Formula	Method	R(Ga-Cl), central atom-ligand [Å]	Shortest Ga-O bond length (center to ligand) [Å]	Largest Ga-O separation between central Ga and a ligand O [Å]	IAO net atomic charge on the central gallium atom [e]	Central-atom Ga charge from Bader charge analysis [e]
gaseous GaCl2(OAc)	PBE0-D3(BJ)	2.111	1.968	1.972	0.99	1.76